## HfAuAl intermetallic (space group F-43m), (100) facet
r²SCAN results
surface energy γ: 2.05 J m⁻²

## Ti2C (dititanium carbide) (space group R-3m)
r²SCAN results
calculated band gap: 0.00 eV

## FeRh3Zn2 intermetallic (space group P-3m1)
r²SCAN results
maximum local magnetic moment: 3.44 Bohr magnetons
magnetization: 0.00 T
magnitude of the spin polarization at the Fermi level: 0.00 %
energy change from FM to the most stable non-FM ordering: -43 meV per magnetic atom

## ZrB (space group R-3m)
r²SCAN+rVV10 results
shear modulus: 95 GPa
E-modulus: 237 GPa